First-principles data

formula & symmetry & case & method & result \\
\hline
Sc$_{3}$FeS$_{6}$ & R-3 & ↑↓↑↓ spin stacking of (0001) planes & r2SCAN & largest local spin magnetic moment μ$_{spin}$ 3.598 Bohr magnetons \\
KAgMnCl$_{6}$ & P312 & - & SCAN+rVV10 & largest local spin magnetic moment μ$_{spin}$ 2.994 Bohr magnetons \\
PtNO2F6 & Cmmm & at 4 GPa & HSE06+D3(BJ) & largest local spin magnetic moment μ$_{spin}$ 0.564 Bohr magnetons \\
NaFeBi$_{2}$O$_{6}$ & R3 & - & v2-sregTM & largest local spin magnetic moment μ$_{spin}$ 3.984 Bohr magnetons \\
MnPt$_{7}$ & R-3m & - & LDA & largest local spin magnetic moment μ$_{spin}$ 3.701 Bohr magnetons \\
manganese hexafluorotitanate & R-3 & - & TASK & largest local spin magnetic moment μ$_{spin}$ 4.683 Bohr magnetons \\
vanadium(III) bromide & C2/m & ↑↓↑↓ spin stacking of (001) planes & r²SCAN+D3(BJ) & largest local spin magnetic moment μ$_{spin}$ 1.906 Bohr magnetons; energy relative to the solution obtained from ferromagnetic initial spins 0.41 meV per V atom \\
CsScMnI$_{6}$ & P312 & +3% isotropic strain within the (0001) plane & HSE06 & largest local spin magnetic moment μ$_{spin}$ 4.527 Bohr magnetons \\
PbRuO$_{3}$ & P6$_{3}$/mmc & lattice fixed to that of BaRuO$_{3}$ & HSE06 & largest local spin magnetic moment μ$_{spin}$ 1.644 Bohr magnetons \\
MnZnS$_{2}$ & P3m1 & ↑↓↑↓ spin stacking of (10-10) planes & PBEsol & largest local spin magnetic moment μ$_{spin}$ 3.985 Bohr magnetons; ΔE vs. FM start -256.8 meV per Mn atom \\
In2PbMnCl6 & R-3 & - & MS2 & largest local spin magnetic moment μ$_{spin}$ 4.379 Bohr magnetons \\
NaLi$_{4}$CrO$_{4}$ & Pmmn & - & r2SCAN & largest local spin magnetic moment μ$_{spin}$ 2.730 Bohr magnetons \\